Within DFT (PBEsol), TiTa4W5 (110) (P4/mmm) (4.5 Å thick film) (remark: doubtful) is found to have a density of states within about 0.2 eV of the Fermi level of 1.494 states/eV per atom.
N substituting for S (next to 3 Cd and 3 Pb) in Pb2Cd2SnS5 (R-3m) (1 in 20) was studied in hybrid DFT (HSE06), where its theoretical gap between filled and empty levels equals 0.000 eV.